crystal, space group, functional, excess enthalpy over a mechanical mixture of I4/mmm Sc4MoAl3 and I4/mmm Ti4MoAl3 [meV/atom]
ScTi7Mo2Al6, #5, HSE06, -1.385